With rSCAN, we obtain for Ta2AsP [Imm2] a volume per atom of 17 Å³ per atom.
With PBEsol, we obtain for LiNaTeSe [P3m1, trigonal] (2/2 SL) a volume per atom of 25 Å³ per atom.
Calculations on W2SSe3 [P3m1, trigonal] with r2SCAN+rVV10 yield a hole effective mass (harmonic mean over directions) of 0.722 m_e.
Calculations on hafnium niobium titanium silicide (HfNb2TiSi8) [Amm2, orthorhombic] with LDA (remark: doubtful: it includes the strain energy of another functional's geometry) yield a formation energy from the elements of -0.6 eV atom⁻¹.